| crystal | symmetry | system | theory | lowest zone-center optical phonon frequency (negative if imaginary) [cm^-1] | κ_l,avg (300 K) [W/m·K] | κ_l,avg (300 K, no isotope scattering) [W/m·K] |
|---|---|---|---|---|---|---|
| Ba2O6SnTi | Fm-3m | at 6 GPa | PBEsol | 124.0 | 9.216 | 9.338 |